With DFT-PBE, we obtain for the tin germanide Sn5Ge3 (space group P-43m, no. 215) a N(E) within ~0.2 eV of EF of 0.077 states/eV per atom, a Hill shear modulus of 25.70 GPa, a modulus of elasticity (Hill average) of 64.23 GPa, a C11 of 67.36 GPa, a C12 of 30.47 GPa and a C44 of 32.09 GPa.
Calculations on SnGe3SSe3 (space group Pmm2, no. 25) (pressurized to 8 GPa) with DFT (LDA) yield a mean atomic volume of 19.6 Å³ per atom.